Calculated properties

formula & space group & theory & remark & alloy formation enthalpy from the I4/mmm parent compounds CaMg$_{2}$Zn$_{4}$ and CaIn$_{2}$Zn$_{4}$ [meV/atom] \\
\hline
Ca$_{2}$Mg$_{3}$InZn$_{8}$ & P$\bar{4}$m2, No. 115 & MS0 & doubtful: it includes the strain energy of another functional's geometry & -30.76 \\
CaMgInZn$_{4}$ & I$\bar{4}$m2, No. 119 & DFT-LDA & doubtful: it includes the strain energy of another functional's geometry & -30.94 \\